Computed values

When the reaction Si-O + CH3OH → Si-OCH3 + H-O of one molecule with one Si-O bond in amorphous SiOCN containing 11 atomic percent hydrogen (modeled as Si40O40N18C10H14) (at one 1.6 Å bond picked as typical, with the attacked Si bonded to 3 O and 1 C, and the leaving O to 2 Si at an angle of 120° to the bond) is calculated with rev-vdW-DF2 on r²SCAN+rVV10 geometries (remark: barely checked against measurements; the glass is a bond-switching model; probably about 0.2 eV too low, to judge by coupled cluster on molecules; the attacked bond doesn't fully break; a higher saddle may lie on the way), the energy of the transition state with respect to the separated reactants (free molecule and glass) is 2.10 eV and the reaction barrier measured from the molecule's most stable state beside the bond is 2.90 eV.
When the ligand transfer F* + HI → I* + HF, which hands I to a top Al atom (originally bonded to 2 O and 2 F) on fluorinated α-Al2O3(0001), θ(F) = 10.2 nm⁻² (1.37 nm² cell) is calculated with HSE06-D3(BJ)//r²SCAN+rVV10 (remark: r2SCAN+rVV10 missed its lab check on barriers; a lower path may exist; the starting site has a lower form), the E(TS) − E(adsorbed state) is 0.43 eV, the ΔETS (relative to the separated reactants) is 0.06 eV and the backward barrier from the adsorbed product state is 0.12 eV.
We ran HSE06 on r²SCAN geometries on an O atom (bonded to 1 In and 3 Zn; 3.11 Å from the defect) at interstitial H (charge -1; as H on metal; nearest metals In at 1.8 Å, Zn at 2.5 Å, Zn at 2.6 Å, Zn at 2.7 Å and Zn at 3.2 Å) in amorphous In-Zn-O with In:Zn = 1:3 (remark: such values missed their lab check; a learned potential made the glass; usually not the lowest form at this charge) and found that its ¹⁷O NMR quadrupolar coupling parameter C_Q is -1.82 MHz.
We ran r²SCAN on the (10-14) surface of silicon carbide (SiC) [P6_3mc] (4H polytype, 16.5 Å slab, relaxed in the 1×1 cell, cut between atomic planes 0.16 Å apart, with Si outermost on one side and C on the other) (remark: may depend on the slab's thickness; on a k-mesh that may miss the band edges) and found that its computed slab bandgap with surface states is 0.15 eV.
When a Pd-on-Zr substitution in monoclinic zirconia [P2_1/c] (charge -3, spin 1/2, about C1 symmetry, nucleus: O with 3 Zr at 2.06 to 2.20 Å and 1 Pd at 2.12 Å, 2.12 Å from the atom with the most spin) is calculated with PBEsol on HSE06 geometries, the ¹⁷O isotropic hyperfine coupling constant is -32.2 MHz, the ¹⁷O dipolar hyperfine coupling T (A∥ = a_iso + 2T) is -6.62 MHz, the e²qQ/h for ¹⁷O is -1.54 MHz and the net spin within the atom's Voronoi cell is 0.045 electrons.
We ran r²SCAN on HSE06 geometries on a Co-on-Ti substitution in rutile titanium dioxide (charge -1, spin 2, about D2h symmetry, nucleus: Co with 6 O at 1.97 to 2.01 Å, part of the defect and with the most spin) (remark: the ground state is unsure) and found that its net spin within the atom's Voronoi cell is 3.053 electrons.
When an O atom (bonded to C, and to Hf of the surface) of intact adsorbed HCOOH on HfO2(001) (monoclinic, hydroxylated, bridging OH at 7.6 nm⁻²) (coverage 0.95 per nm²) is calculated with HSE06 ΔSCF on r²SCAN+rVV10 geometries (remark: not checked against measurements; at best metastable, as a reacted form is lower), the ΔBE(O 1s) vs. O bonded to C in HCOOH(g) is -0.67 eV.
We ran PBE0-D3(BJ)//ωB97X-D3(BJ) on the product complex of the gas-phase ligand exchange Ir(acac)(CO)2 + TiCl4 → IrCl(CO)2 + Ti(acac)Cl3 (singlet; acac: acetylacetonate) (remark: not checked against measurements) and found that its H(298 K) − ΣH(free reactants, 298 K) is -89.1 kJ/mol.
We ran r²SCAN on an ordered alloy with Sn substituting for 1 of 8 Ge atoms in germanium (Ge) [Fd-3m] (neutral Ge7Sn cell of symmetry P-43m, in shear on (111) along [11-2], other stresses relaxed) and found that its strain energy at 1.4% shear strain is 0.6 meV atom⁻¹, its strain energy at 3.5% shear strain is 3.7 meV atom⁻¹, its strain energy at 7% shear strain is 14.1 meV atom⁻¹, its strain energy at 10.5% shear strain is 30.3 meV atom⁻¹, its strain energy at 14% shear strain is 51.2 meV atom⁻¹ and its strain energy at 17.5% shear strain is 75.9 meV atom⁻¹.
We ran vdW-DF2 on trimethyl(methylcyclopentadienyl)platinum on clean tungsten (110) (coverage 0.88 per nm², intact) (remark: the same calculation in r2SCAN+rVV10 missed its lab check; partly dissociated, with a bond stretched by over 18%; at best metastable, as a reacted form is lower in r2SCAN+rVV10) and found that its adsorption energy, defined as E(adsorbate/surface) − E(surface) − E(free adsorbate) is -2.14 eV.
When a free-standing 2.14 nm thick (001) film of Ru2Al3 [I4/mmm] (15 atomic layers, both faces Al-terminated and cut 1.26 Å above the next Ru layer) is calculated with RPBE on rescaled r²SCAN geometries (remark: this method missed its lab check on elements' work functions), the WF is 3.23 eV.
We ran r²SCAN on B trapped at a vacancy of Si in VSi2 [P6222] (B next to 5 Si and 5 V, including the vacancy's formation, B taken from α-rhombohedral B, removed Si referred to the pure element) (remark: not checked against measurements) and found that its E_sol (no ZPE) is 1.30 eV.
We ran PBEsol on r²SCAN geometries on an isolated Mo atom dissolved in sp²-bonded a-BN (mean over cells' lowest sites) (remark: not checked against measurements; the glass is a bond-switching model; an electronic state is unsure; this method may prefer other sites) and found that its (+/0) level relative to the valence band maximum is 1.02 eV.
We ran binary-encounter-Bethe (BEB) theory on G0W0 levels//ωB97X-D3(BJ) on gaseous GeCl3(dmp) (name: trichloro(3-dimethylaminopropyl)germane) (remark: not checked against measurements) and found that its incident electron energy at maximum ionization cross section is 70 eV.
When the band of the C-H stretch of CH3 bonded to three Mo (one mode per cell) at the reacting site after the step AlMe2(OiPr) → AlMe(OiPr)* + Me* on bare molybdenum (110) substrate (1.1 nm² cell) is calculated with r²SCAN+rVV10 (remark: not checked against measurements; the product may have lower forms), the IIR per cell (E ⊥ surface) is 0.2 km/mol.
We ran harmonic transition-state theory on rev-vdW-DF2 on the reaction CH3CH(CH3)OH* → CH3CH(CH3)O* + H* on Si/Ti-terminated Ti5Si3(0001) (remark: this method missed its lab check on barriers; the program warned about an electronic state; the saddle is mainly another motion than the bond's breaking) and found that its log10(k1/s⁻¹), forward step, T = 200 °C is 11.8, its log10(k1/s⁻¹), forward step, T = 300 °C is 11.7, its log10(k1/s⁻¹), forward step, T = 400 °C is 11.7, its base-10 logarithm of the per-site reverse rate constant in s⁻¹ at 300 °C and unit coverages is -14.5 and its reactive sticking coefficient at 300 °C (log10) is 0.0.
We ran r²SCAN+rVV10 on a single Co adatom on Ta(110) with Bi in a quarter of its top layer (remark: probably depends on the cell's size; functionals disagree on its spin; the added element's arrangement is assumed) and found that its shortest distance to an Ta atom at the transition state of the lowest-barrier hop is 2.32 Å, its adatom z coordinate at the saddle point of the easiest hop, with the clean surface's topmost atom at z = 0 is 1.14 Å, its Bader charge at the transition state for the most favourable hop is -0.31 e and its absolute Hirshfeld spin moment of the adatom at the saddle point of the easiest hop is 1.80 μB.
We ran HSE on Cr adatom on freestanding monolayer 1T-PtSe2 (remark: the same atoms are lower as another defect; such sites, shapes and spins missed their lab check) and found that its vertical height of Cr above the outermost atomic layer of the monolayer, charge state 0 is 1.07 Å, its Bader (QTAIM) charge of the Cr atom, q = 0 is 0.90 e, its net magnetic moment from spin at q = -1 is 3 μB, its nearest-neighbour Cr–Se distance in charge state -1 is 2.30 Å and its Bader (QTAIM) charge of the Cr atom, q = -1 is 1.08 e.
When gaseous Se(CF3)2 (name: bis(trifluoromethyl)selenium) is calculated with binary-encounter-Bethe (BEB) theory on G0W0 levels//ωB97X-D3(BJ) (remark: not checked against measurements), the 100 eV total electron ionisation (EI) cross-section is 13.2 Å², the 200 eV total electron ionisation (EI) cross-section is 11.8 Å², the 500 eV total electron ionisation (EI) cross-section is 7.71 Å² and the 1000 eV total electron ionisation (EI) cross-section is 4.88 Å².
We ran HISS on a native Te interstitial in zinc-blende cadmium telluride [F-43m] (net spin 0 μB at charge +2 and 1 μB at charge +1) (remark: the same atoms are lower as another defect; one vibration describes it poorly; from an extrapolated curve; such values missed their lab check) and found that its Huang–Rhys factor for lattice relaxation after the charge-state change +1 → +2, evaluated in charge state +2 is 74.
We ran optB86b-vdW on monolayer boron phosphide on a polar monolayer of CuInP2Se6 (2×2 on 1×1 cells, the polar layer strained to fit, the polar layer's dipole towards boron phosphide, which lies on its side with the Cu) (remark: not checked against measurements) and found that its computed bandgap is 0.84 eV.
We ran HSE on a vacant Si site near the interface between a SiO2 overlayer and Si0.75Ge0.25(110) constrained to the in-plane lattice of Si (0.8 Å into the Si0.75Ge0.25 from interface 1, at a site bonded to 1 O + 3 Si, Fermi level at the VBM of Si0.75Ge0.25, against Si) (remark: one site in one model; includes a wider rearrangement of the stack; not checked against measurements) and found that its defect formation energy in charge state +1 is 2.31 eV, its defect formation energy in charge state -1 is 2.79 eV and its defect formation energy in charge state -2 is 3.98 eV.
We ran PBE0-D3(BJ) on r²SCAN+rVV10 geometries on the reaction Si-CH3 + H2S → Si-SH + CH4 of one molecule with one Si-CH3 bond in amorphous organosilicate dielectric (SiCOH) containing one -CH3 group per silicon atom (simulated as Si22C22O33H66) (at one 1.84 Å bond picked as typical, with the attacked Si bonded to O at 1.62, O at 1.63, O at 1.63 and C at 1.84 Å, and the leaving C to 3 H and 1 Si at angles of 111°, 111° and 111° to the bond) (remark: the same calculation in r2SCAN+rVV10 missed its lab check on reaction energies; the glass is a bond-switching model) and found that its reaction energy (relative to the gas-phase molecule and pristine glass, by-product in the gas phase, negative if exothermic) is -0.66 eV.
We ran GGA-PBEsol on the band of the Al-C stretch of CH3 bonded to Al (mixed with the rock of CH3 bonded to Al; one mode per cell) at the reacting site before the step Cl* + AlMe2* → AlMe2Cl (earlier: AlMe2Cl monomer dissociates at its bond to Cl) on bare iridium (111) substrate (1.0 nm² cell) and found that its mean bond length ⟨r⟩ of the stretching bonds is 1.949 Å.
We ran r²SCAN with semicore states on an O atom (bonded to 2 In and 2 Zn at 1.93 to 2.27 Å) in amorphous In-Zn oxide (In:Zn = 1:1) (defect-free, quenched sample 7) (remark: such values missed their lab check; a learned potential made the glass) and found that its ¹⁷O NMR quadrupolar coupling parameter C_Q is 2.58 MHz.
When gaseous SiI(OMe)3 (name: iodotrimethoxysilane) is calculated with binary-encounter-Bethe (BEB) theory on G0W0 levels//ωB97X-D3(BJ) (remark: not checked against measurements), the electron-impact ionization rate constant (Maxwellian EEDF, Te = 2 eV) is 5.7e-16 m³/s, the electron-impact ionization rate constant (Maxwellian EEDF, Te = 3 eV) is 4.6e-15 m³/s, the electron-impact ionization rate constant (Maxwellian EEDF, Te = 5 eV) is 3e-14 m³/s and the electron-impact ionization rate constant (Maxwellian EEDF, Te = 10 eV) is 1.5e-13 m³/s.
When an O atom (neighbours In at 2.14 Å (which has 5 O), In at 2.17 Å (6 O), Zn at 2.18 Å (5 O), In at 2.19 Å (6 O); 2.9 Å from the defect) at an O vacancy holding one H (charge +1; as H on metal; the missing O was bonded to 1 In and 2 Ga; nearest metals Ga at 1.7 Å, In at 2.7 Å, Ga at 2.9 Å, Ga at 3.0 Å and Zn at 3.1 Å) in amorphous multicomponent oxide with In, Ga and Zn cations in a mole ratio of 1:2:1 is calculated with r²SCAN (remark: not checked against measurements; a learned potential made the glass; without the cell's charged background, about 0.2 eV higher per unit of positive charge; with the core hole its sign may differ), the ΔEB(O 1s, initial state) with respect to the pristine-film O average is -0.62 eV and the O 1s binding energy shift without final-state effects, relative to the same atom in the absence of the defect is 0.30 eV.
When an antiparallel bilayer of MoS2 sliding from AbA BaB to AbA CbC stacking (sites lettered from the bottom, anions in capitals) is calculated with optB86b-vdW (remark: not checked against measurements), the peak shear stress between the layers on leaving the AbA BaB registry is 567 MPa.
We ran r²SCAN on an Y-on-Al substitution next to a native N interstitial in wurtzite aluminum nitride [P6_3mc] (charge +3, C1 symmetry, local vibrational mode: the 2nd highest of 2) (remark: the structure may be metastable in r2SCAN) and found that its harmonic wavenumber shift Δν for ¹⁵N-for-¹⁴N substitution at the defect's nitrogen atom is -17.9 1/cm.
When Ti on the W site at the (114)[1-10] symmetric tilt grain boundary in C11b WSi2 (substituting on the most open W site, one solute atom per 0.82 nm²) is calculated with r²SCAN (remark: not checked against measurements), the energy of the segregated solute minus that of the solute on a substitutional site in bulk WSi2 is -0.40 eV.
We ran binary-encounter-Bethe (BEB) theory on G0W0 levels//ωB97X-D3(BJ) on gaseous Ta(SH)3 (name: tris(sulfanyl)tantalum) (remark: not checked against measurements; a ground state's spin is unsure) and found that its electron-impact ionization rate constant (Maxwellian EEDF, Te = 2 eV) is 1.2e-15 m³/s, its electron-impact ionization rate constant (Maxwellian EEDF, Te = 3 eV) is 7.2e-15 m³/s, its electron-impact ionization rate constant (Maxwellian EEDF, Te = 5 eV) is 3.7e-14 m³/s and its electron-impact ionization rate constant (Maxwellian EEDF, Te = 10 eV) is 1.6e-13 m³/s.
We ran r²SCAN on RhSi [P213] (B20 structure, in tension along [110], other stresses relaxed) and found that its transverse strain along [001] at 11.1% tensile strain is -3.5 %, its transverse strain along [001] at 11.5% tensile strain is -3.9 %, its transverse strain along [001] at 12.5% tensile strain is -3.9 %, its transverse strain along [001] at 12.8% tensile strain is -3.8 %, its transverse strain along [001] at 13.1% tensile strain is -3.8 % and its transverse strain along [001] at 13.8% tensile strain is -3.7 %.